Simulation summary

1. Zn₃Fe₃Ru₂OsTa₃ [Imm2]: r2SCAN (remark: doubtful: it includes the strain energy of another functional's geometry) mixing energy relative to TaRuFeZn and TaOsFeZn in the F-43m structure -1.087 meV atom⁻¹